Simulation summary

Within r2SCAN+rVV10, the reaction SiH4(g) → SiH3* + H* (dissociative adsorption; SiH3 goes to the P atom and H to the Ga atom) at the two atoms of one dimer (bare Ga and bare P) on GaP (001) (clean, 2x4 mixed-dimer reconstruction) (2.36 nm² cell) is found to have a bond distance of the new Si-P bond in the product state of 2.23 angstrom and a bond distance of the new H-Ga bond in the product state of 1.56 angstrom.